Calculations on Ru$_3$Rh$_2$Pt (No. 12) with r2SCAN yield a mean Bader charge (Ru) of 0.14 e, a mean Bader charge (Rh) of -0.01 e and a mean Bader charge (Pt) of -0.40 e.

Calculations on Hg2As3Br (C2/c) with r²SCAN+rVV10 yield a mean Bader charge (Hg) of 0.27 e, a mean Bader charge (As) of 0.02 e and a mean Bader charge (Br) of -0.59 e.

With r²SCAN+rVV10, we obtain for Ca$_3$La$_3$YS$_8$ (No. 166) a mean Bader charge (Ca) of 1.48 e, a mean Bader charge (La) of 1.75 e, a mean Bader charge (Y) of 1.97 e and a mean Bader charge (S) of -1.46 e.

Calculations on CaMgGa2 (P4/mmm) with r2SCAN yield a mean Bader charge (Ca) of 1.30 e, a mean Bader charge (Mg) of 1.53 e and a mean Bader charge (Ga) of -1.41 e.

Calculations on Hf3Co4Ge2Si2 (Immm) with r2SCAN yield a mean Bader charge (Hf) of 1.64 e, a mean Bader charge (Co) of -0.53 e, a mean Bader charge (Ge) of -1.12 e and a mean Bader charge (Si) of -0.27 e.

Calculations on C$_{12}$H$_{12}$Cl$_3$N$_2$Sb (No. 2) with r²SCAN+rVV10 yield a mean Bader charge (N) of -1.38 e, a mean Bader charge (H) of 0.08 e, a mean Bader charge (C) of 0.17 e, a mean Bader charge (Sb) of 1.72 e and a mean Bader charge (Cl) of -0.64 e.

With r2SCAN, we obtain for Mg$_2$Ir$_2$Sn (No. 15) a mean Bader charge (Mg) of 1.61 e, a mean Bader charge (Ir) of -1.77 e and a mean Bader charge (Sn) of 0.32 e.

Calculations on ScZr2Al (Cmcm) with r2SCAN yield a mean Bader charge (Sc) of 1.19 e, a mean Bader charge (Zr) of 0.16 e and a mean Bader charge (Al) of -1.52 e.

With r²SCAN+rVV10, we obtain for C$_{24}$H$_{22}$I$_6$S$_6$ (No. 2) a mean Bader charge (C) of -0.11 e, a mean Bader charge (H) of 0.07 e, a mean Bader charge (S) of 0.42 e and a mean Bader charge (I) of -0.23 e.

Calculations on C24H10N2Na2O18Zn4 (C2/m) with r²SCAN+rVV10 yield a mean Bader charge (Na) of 0.91 e, a mean Bader charge (Zn) of 1.37 e, a mean Bader charge (C) of 0.67 e, a mean Bader charge (O) of -1.27 e, a mean Bader charge (N) of -1.31 e and a mean Bader charge (H) of 0.21 e.

With r2SCAN, we obtain for Sc$_2$Au$_4$ZnSn (No. 166) a mean Bader charge (Sc) of 1.66 e, a mean Bader charge (Au) of -1.02 e, a mean Bader charge (Zn) of 0.51 e and a mean Bader charge (Sn) of 0.24 e.

Calculations on Ta$_4$AlGe (No. 124) with r2SCAN yield a mean Bader charge (Ta) of 0.43 e, a mean Bader charge (Al) of -0.37 e and a mean Bader charge (Ge) of -1.36 e.